DFT results

## Ni2Cu2Sn in I4mm
r2SCAN results
density: 9.327 g/cm³
mean distance to the nearest neighbour: 2.503 Å
lattice constant a: 3.089 Å
lattice constant c: 13.55 Å
mean distance from the Ni site to its first shell of neighbours: 2.663 Å

## InAl4N5 in I-4
r2SCAN results
volume: 11.3 Å³ per atom

## ZrTaSi in I4/mmm
PBEsol results
volume: 17.7 Å³ per atom

## Ba3Sr3B2P2O6 in P-6m2
HISS results
calculated band gap: 3.03 eV